First-principles data

At the r2SCAN level, AlIrMn2 (F-43m) shows a ΔHf of -0.53 eV/atom. According to HSE06, the (001) surface of Ag4ZnIn2 (C2/m) (14.6 Å film) (remark: doubtful: it includes the strain energy of another functional's geometry) has a surface energy γ of 0.55 J/m^2.